DFT results

Q: What does r2SCAN on HSE06 geometries give for a Nb dopant on a Zr site (NbZr) in monoclinic O₂Zr (P2₁/c) (charge -1, spin 1, about C1 symmetry, nucleus: Zr with 7 O at 2.07 to 2.26 Å, 3.43 Å from the atom with the most spin) (remark: hardly checked against measurements for such a metal; the isotropic part lacks core polarization; in a test radical the isotropic part was over 25% off the all-electron value)?
A: The Zr-91 spin-dipolar hyperfine constant A_dip (A∥ = A_iso + 2A_dip) is 0.21 MHz.